Crystal  Symmetry  Case  Functional  Remark  Result
hexagonal Ru  P63/mmc  (0001) cleavage through a layer of substitutional Mg on Ru sites, magnesium sheet concentration 3.95/nm², equivalent to 1 in every 4 primitive planar cells, neutral supercell, split at an interlayer distance of 2.13 Å  r²SCAN+rVV10 on r²SCAN geometries  the same calculation in r2SCAN missed its lab check  change in the relaxed work of separation per Mg atom (its segregation energy from the crystal to the new surface, negative if it embrittles) -1.62 eV; relative change in the relaxed work of separation (from the pure crystal's) -15.7 %
cubic Si  Fd-3m  (111) cleavage through a layer of substitutional Mg on Si sites, magnesium sheet concentration 1.95/nm², equivalent to 1 in every 4 primitive planar cells, neutral supercell, split at an interlayer distance of 2.36 Å  PBEsol on rescaled r²SCAN geometries  not checked against measurements; may depend on the slab's thickness; less certain, as the guest may lift the face's reconstruction  change in the relaxed work of separation per Mg atom (its segregation energy from the crystal to the new surface, negative if it embrittles) -2.36 eV; relative change in the relaxed work of separation (from the pure crystal's) -26.1 %; relaxed work of separation (both faces together) 2.10 J/m²
cubic Cu  Fm-3m  (111) cleavage through a layer of substitutional Mg on Cu sites, magnesium sheet concentration 4.52/nm², equivalent to 1 in every 4 primitive planar cells, neutral supercell, split at an interlayer distance of 2.06 Å  r2SCAN  this method missed its lab check  change in the relaxed work of separation per Mg atom (its segregation energy from the crystal to the new surface, negative if it embrittles) -0.66 eV; relative change in the relaxed work of separation (from the pure crystal's) -15.3 %
cubic Al  Fm-3m  (111) cleavage through a layer of substitutional Mg on Al sites, magnesium sheet concentration 3.63/nm², equivalent to 1 in every 4 primitive planar cells, neutral supercell, split at an interlayer distance of 2.30 Å  r²SCAN+rVV10 on r²SCAN geometries  the same calculation in r2SCAN missed its lab check  change in the relaxed work of separation per Mg atom (its segregation energy from the crystal to the new surface, negative if it embrittles) -0.33 eV; relative change in the relaxed work of separation (from the pure crystal's) -8.7 %